Computed values

Q: What does r²SCAN+SOC give for TaNbSe in P4/nmm, no. 129 (remark: doubtful: it includes the strain energy of another functional's geometry)?
A: The energy of mixing from Ta2Se and Nb2Se in the P4/nmm structure is -37.63 meV/atom.